First-principles data

zinc-blende GeSi (F-43m), Er on Ge's site, ordered model, charge +1, Er relaxed off the site, no free-carrier scattering, 1e20 defects/cm³ by r²SCAN + T-matrix and Boltzmann transport (remark: this method missed its lab check on dopants that give free carriers; the real, disordered material conducts heat much less well; sensitive to a small gap between the defect's levels) => mean inverse phonon lifetime at 0.5 THz from the defect mass difference alone 0.017 ns⁻¹, mean inverse phonon lifetime at 1 THz from the defect mass difference alone 0.35 ns⁻¹, mean inverse phonon lifetime at 1.5 THz from the defect mass difference alone 2.9 ns⁻¹, mean inverse phonon lifetime at 2 THz from the defect mass difference alone 29 ns⁻¹, mean inverse phonon lifetime at 3 THz from the defect mass difference alone 56 ns⁻¹, mean inverse phonon lifetime at 4 THz from the defect mass difference alone 33 ns⁻¹
4H-SiC (#186), B_Si-S_C, in its lowest form at each charge by DFT (r2SCAN) (remark: not checked against measurements) => lowest principal value of the force dipole tensor at defect charge q = 0 (positive when it dilates the crystal) 3.0 eV, intermediate eigenvalue of the elastic dipole tensor in charge state 0 (positive for lattice expansion) 4.2 eV, highest principal component of the elastic dipole tensor, P_max (charge state 0, positive for expansion of the host) 6.8 eV
rutile GeO2 (#136), point defect Ba_Ge by DD-RSH-CAM => emission FWHM at 300 K for electron capture in charge state 0 0.66 eV
low-cristobalite SiO2(101) (single-silanol coverage: 4.9 nm⁻²), band of the bend of OH bonded to Si (mixed with the Si-O stretch of OH bonded to Si; one mode per cell) at the reacting site after the step O-MoCl3(OH)* + H2O → O-MoCl2(OH)2* + HCl (earlier: MoCl5 binds at O-H and loses Cl as HCl, then H2O replaces the grafted group's Cl with OH, releasing HCl), 1.6 nm² cell by r²SCAN+rVV10 (remark: the product may have lower forms) => fraction of the band's vibrational character from the assigned motion 62 %
gaseous SnCl3(NEtMe), name: trichloro(ethylmethylamido)tin by binary-encounter-Bethe (BEB) theory on G0W0 levels//ωB97X-D3(BJ) (remark: not checked against measurements) => total EI cross section (70 eV) 24.5 Å², total EI cross section (100 eV) 23.5 Å², total EI cross section (200 eV) 18.3 Å², total EI cross section (500 eV) 10.5 Å², total EI cross section (1000 eV) 6.30 Å²
amorphous In2O3, In atom (bonded to 4 O; 3.77 Å from the defect) at an O vacancy (charge 0; the missing O was bonded to 3 In; nearest metals In at 1.8 Å, In at 2.0 Å, In at 2.6 Å, In at 3.5 Å and In at 3.8 Å) by HSE06 on r²SCAN geometries (remark: such values missed their lab check, which had only other elements; a learned potential made the glass; the structure isn't a minimum in HSE06; the sign means little, as η is near 1) => indium-115 quadrupolar coupling C_Q -122 MHz
R3m-structured InGaZnO4 with 7.7×10²⁰ Br atoms per cubic centimeter in place of 1.56% of its O atoms, crystal with Ga and Zn in separate layers, periodic array of neutral dopants, site beside 1 Ga and 3 Zn, at the undoped r2SCAN lattice, no spin-orbit coupling by LAK on r²SCAN geometries (remark: not checked against measurements) => electron–dopant coupling strength (RMS matrix element × cell volume, Δk = 0.60 Å⁻¹, 1.09 eV from the CB edge) 5 eV Å³
cubic GaAs, Te_As-H_i, in its lowest form at each charge by DD-r²SCAN => Ω_rel at q = 0 15.6 Å^3, biaxial strain coefficient of the formation energy, (001) plane, tensile strain positive, charge state q = 0 -83 meV/%, rate of change of the formation energy with uniaxial-stress tensile strain along [110], q = 0, lowest value over orientations -43 meV/%, rate of change of the formation energy with uniaxial-stress tensile strain along [110], q = 0, highest value over orientations -39 meV/%
amorphous indium zinc oxide with an atomic In:Zn ratio of 5:1, O atom (bonded to 3 In and 1 Zn; 3.21 Å from the defect) at an O vacancy (charge +2; the missing O was bonded to 3 In; nearest metals In at 2.3 Å, In at 2.5 Å, In at 2.8 Å, In at 3.2 Å and In at 3.2 Å) by HSE06 on r²SCAN geometries (remark: such values missed their lab check; a learned potential made the glass) => ¹⁷O NMR quadrupolar coupling parameter C_Q -3.34 MHz
TaC (Fm-3m), interstitial S, most stable site, S takes a site of C and pushes that atom out, S next to 1 C and 6 Ta, host C displaced off the lattice sites, S taken from H2S with release of H2 by DFT (r2SCAN) (remark: not checked against measurements; the small cell strains the interstitial, raising its energy) => dissolution energy neglecting zero-point vibrations 7.19 eV, heat of solution with zero-point correction 7.12 eV
uncovered (110) face of tungsten, C atom (in C2H6Ga; bonded to 3 H and Ga) of the adsorbed product of the step GaMe3 → GaMe2* + Me*, coverage 0.88 per nm² by r²SCAN ΔSCF on r²SCAN+rVV10 geometries (remark: its lab check passed, but had no case like this; the product may have lower forms) => C 1s BE (vs. EF, one-point calibration to experiment) 283.42 eV
wurtzite CdSe (P63mc) with In on 6.25% of the Cd sites (1.1×10²¹ cm⁻³), periodic array of neutral dopants, at the undoped r2SCAN+rVV10 lattice, no spin-orbit coupling by LAK on r²SCAN geometries (remark: not checked against measurements) => doping-induced valence band edge shift (aligned at the host cores) -0.046 eV, spectral weight retained by the valence band edge 93 %, VBM weight on In 0.2 %, host-core-aligned shift of the conduction band minimum (CBM) with doping -0.206 eV, spectral weight retained by the conduction band edge 91 %, atom-projected weight of In at the conduction band edge EC 14 %
AlNi3 (#221), He at a vacancy trap on the Al sublattice, He next to 12 Ni by r²SCAN+rVV10 on rescaled r²SCAN geometries (remark: not checked against measurements; run without spin, though r2SCAN would give the crystal moments) => interstitial He–vacancy binding energy without zero-point correction (positive = attractive) 2.77 eV, trapping energy of interstitial helium at the vacancy (positive if trapping is favourable, including r2SCAN zero-point energy) 2.75 eV
vapor-phase oxidative addition (OA) step Ru(CO)4 + HF → RuHF(CO)4 by PBE0-D3(BJ)//ωB97X-D3(BJ) (remark: the same calculation in ωB97M-V missed its lab check on activation energies) => H(TS) − H(separated reactants) at 298 K on the singlet (S = 0) surface 71.3 kJ/mol
In4AsP3 (P-43m), interstitial K, an ordered alloy by HSE06 + a hydrogenic model with r²SCAN's band mass (remark: a lower state may be missing; this method missed its lab check) => (0/+) charge transition level above the VBM 1.15 eV, (0/+) charge transition level below the CBM 0.00 eV
N dangling bond (backed by two Si) with added OH near the interface of nitrided SiO2 on Si(001), 2.0 Å into the amorphous SiO2 from interface 2 by DFT (r2SCAN) (remark: one site in one model; this method missed its lab check) => bond length O-H (q = 0) 0.972 Å, harmonic O-H stretching-mode wavenumber (q = 0) 3588 cm-1, anharmonic O-H stretch vibration wavenumber, q = 0 3371 cm-1, harmonic O–²H stretching frequency, charge state 0 2612 cm-1, anharmonic O-D stretch wavenumber at charge state 0 2497 cm-1